Simulation summary

Within RPBE, a neutral tantalum-on-niobium antisite in TaNbC2 (#156) (36-atom supercell, referenced to the pure elements) (remark: doubtful: it includes the strain energy of another functional's geometry) is found to have a formation energy of -0.09 eV.

Within r2SCAN meta-GGA, the neutral magnesium vacancy (site 6 of 6) in Mg6SbAs3 (#8) (30 atoms per supercell) is found to have an average outward movement of the atoms coordinating the defect site of 0.061 Å and a maximum host-atom displacement of 0.491 Å.